r²SCAN+rVV10 gives Mn2 on S-deficient monolayer MoS$_{2}$ (freestanding, one S vacancy per 16 top S sites) (lowest-energy geometry found, no chemical reaction with the support) (remark: this method missed its lab check; the flat form isn't level) an E$_{b}$/n relative to isolated gas-phase atoms (positive = bound) of 2.63 eV.

rev-vdW-DF2 gives a 6-atom Nb cluster on α-cristobalite SiO2(101) with 2.4 OSiMe3 and 2.4 OH per nm² (lowest form found, unreacted with the surface) (remark: the same calculation in r2SCAN+rVV10 missed its lab check; may include a change of the surface itself; an atom lies within the surface; rests on an intact structure that is metastable against reacting with the surface; the program warned about an electronic state; a cluster reacted with the surface in this method; the flat form isn't level) an E$_{b}$/n relative to isolated gas-phase atoms (positive = bound) of 4.71 eV.

GGA-PBEsol predicts that 6-atom tin cluster on the (111) surface of silver (lowest-energy geometry found, no chemical reaction with the support) (remark: the same calculation in r2SCAN+rVV10 missed its lab check; the program warned about an electronic state) has an E$_{b}$/n relative to isolated gas-phase atoms (positive = bound) of 3.81 eV.